First-principles data

| Formula | Space group | Case | Functional | Remark | Result | experiment |
|---|---|---|---|---|---|---|
| Ba2Ag6As5 | I4/mmm | (101) surface, 8.9 Å film | BEEF-vdW | - | electron work function 4.36 eV | - |
| SrCaSi4 | I-4m2 | (100) surface, 4.3 Å film | HSE03+SOC | - | electron work function 3.22 eV | - |
| tetragonal YLuCl5F | I4mm, #107 | - | DFT (PBEsol) | - | E_form -2.54 eV per atom | - |
| Y4Zn3Al | R-3m | (10-10) surface, 7.2 Å film | DFT-LDA | - | D(E) averaged from about 0.2 eV below to about 0.2 eV above EF 1.054 states/eV per atom | - |
| rhombohedral PtNiF2(11-20) | R-3m, #166 | 7.0 Å slab | PET-OMat-S (machine-learned potential) | - | surface energy σ 0.73 J/m² | - |
| monoclinic Ga4Al2As3P3 | C2, #5 | - | PET-OMAD-S (machine-learned potential) | - | longitudinal wave velocity of the polycrystalline aggregate 5.479 km/s; polycrystalline shear wave velocity 3.090 km/s; elastic Debye temperature θD 368.3 K | - |
| Ca5P3H | P63/mcm | neutral H vacancy, 36-atom cell | r2SCAN+D3(BJ) | - | total magnetization of the cell 1 μB; largest on-site spin moment 0.034 μB | - |
| orthorhombic Ta3Nb5P8 | Amm2, #38 | neutral Ta-on-Nb antisite (site 2 of 4), 32-atom simulation cell, with respect to the elemental phases | WC | doubtful: it includes the strain energy of another functional's geometry | formation enthalpy 0.14 eV | - |
| orthorhombic InGaTe3 | Cmc21, #36 | - | BEEF-vdW | doubtful | k (193 nm) 2.044 | - |
| monoclinic Fe5Co3B8 | Pm, #6 | neutral B monovacancy (site 6 of 8), 32-atom simulation cell, with respect to the elemental phases | DFT (r2SCAN) | - | formation enthalpy 0.98 eV | - |
| tetragonal TaPd8(100) | I4/mmm, #139 | 4.1 Å slab | BLYP | - | calculated band-gap energy 0.00 eV | - |
| CaPdBi | - | (110) slab, roughly 7 Å in thickness, outermost Ca sites occupied by La | WC | - | D(E) averaged from about 0.2 eV below to about 0.2 eV above EF 0.680 states/eV per atom | - |
| triclinic Mg4ZnIn5 | P-1, #2 | neutral Mg self-interstitial, 30-atom simulation cell, with respect to the elemental phases | DFT-LDA | doubtful: it includes the strain energy of another functional's geometry | formation enthalpy 0.11 eV | - |
| rock salt InAs | Fm-3m, #225 | - | DFT-LDA | - | incompressibility 76 GPa | bulk modulus 40.6 GPa (rock-salt, high-pressure phase, extrapolated to zero pressure, EDXD) |
| YPt2GaGe | P4/nmm | (100) surface, 4.1 Å film | DFT (PBEsol) | - | electron work function 3.78 eV | - |
| triclinic SbBrCl3 | P1, #1 | neutral Br monovacancy (site 1 of 2), 30 atoms/cell | rVV10 | - | total magnetization of the cell 1 μB; largest on-site spin moment 0.145 μB | - |
| triclinic NaSO4(001) | P-1, #2 | 11.5 Å slab | hybrid DFT (HSE06) | - | calculated band-gap energy 6.77 eV | - |
| tetragonal U2Ru2Sn | P4/mbm, #127 | Zn at the Sn position, 1/6 substitution | DFT (PBEsol) | - | substitution energy E_sub 0.93 eV | - |
| Nb2MnPd9 | P4/mmm | neutral Nb-on-Pd antisite (site 4 of 4), 24-atom cell, from the pure elements | DFT (PBEsol) | - | formation enthalpy 1.02 eV | - |
| K3NbSe2Te2 | Fmm2 | - | PBE0 | - | calculated maximum gap around the Fermi energy 2.625 eV; calculated energy gap between occupied and unoccupied states 2.625 eV | - |
| Ta2Pd9Ga | P4/mmm | neutral Ta vacancy, 24-atom cell, from the pure elements | DFT (PBEsol) | - | formation enthalpy 1.97 eV | - |
| tetragonal Ba3Sr5Ti8O24 | P4/mmm, #123 | neutral Sr monovacancy (site 4 of 4), 40-atom simulation cell, with respect to the elemental phases | DFT (PBEsol) | - | formation enthalpy 8.89 eV | - |
| tetragonal Ti2Ir2CoCuAl2 | P-4m2, #115 | neutral Cu monovacancy, 32 atoms/cell | DFT (PBEsol) | - | D(E) averaged from about 0.4 eV below to about 0.4 eV above EF 0.590 states/eV per atom; electron spin polarization in an energy window around EF 19.70 %; total magnetization of the cell 4.335 μB; largest on-site spin moment 0.999 μB | - |
| monoclinic GeSi3C | Cm, #8 | neutral Ge monovacancy (next to 3 C and 1 Si), 40 atoms/cell | DFT (PBEsol) | - | D(E) averaged from about 0.4 eV below to about 0.4 eV above EF 0.204 states/eV per atom | - |
| tetragonal Cd7S5Se2 | I-4m2, #119 | neutral Cd monovacancy (site 1 of 4), 28 atoms/cell | DFT (PBEsol) | doubtful: the moment doesn't fit the electron count, so bands are partly filled on this k-mesh | total magnetization of the cell 0.593 μB; largest on-site spin moment 0.123 μB | - |
| inverse spinel NiAl2O4 | Imma, #74 | neutral Ni-on-Al antisite (6-fold site), 28 atoms/cell | DFT (PBEsol) | - | total magnetization of the cell 9 μB; largest on-site spin moment 1.387 μB | - |
| tetragonal Ca4Sb2S | I-42d, #122 | neutral Sb monovacancy, 28-atom simulation cell, with respect to the elemental phases | PET-OMAD-S (machine-learned potential) | - | formation enthalpy 3.15 eV | - |
| AuCoF6 | P-1 | sheet, 1 layer | r2SCAN+rVV10 | - | magnetization M 0.50 μB per atom | - |
| tetragonal AgCu2MnSe4 | I-42m, #121 | S at the Se position, 25% S substitution | DFT-LDA | - | D(E) averaged from about 0.4 eV below to about 0.4 eV above EF 0.496 states/eV per atom; electron spin polarization in an energy window around EF 51.77 %; total magnetization of the cell 2.033 μB; largest on-site spin moment 2.898 μB | - |
| triclinic La3Ga3Al | P-1, #2 | neutral Al monovacancy, 28-atom simulation cell, with respect to the elemental phases | r2SCAN+D4+SOC | doubtful: it includes the strain energy of another functional's geometry | formation enthalpy 1.60 eV | - |
| monoclinic PbCdOCl2 | P21/c, #14 | neutral Cl monovacancy (2-fold site), 40 atoms/cell | r2SCAN+rVV10 | - | total magnetization of the cell 1 μB; largest on-site spin moment 0.109 μB | - |
| Zn2SiO4-II | - | Pt at the Zn position, 1/8 substitution | DFT (PBEsol) | - | total magnetization of the cell 2 μB | - |